Computed values

- orthorhombic InGaSSe [Pmn21, no. 31]: vdW-DF2 (remark: doubtful: it relaxed to a cell whose proportions differ from the given one's by over 8%) V/N 28.5 Å3/atom
- GeSi5 [I-4m2], -2% uniaxial strain along [110]: GFN1-xTB (tight binding) V/N 22.2 Å3/atom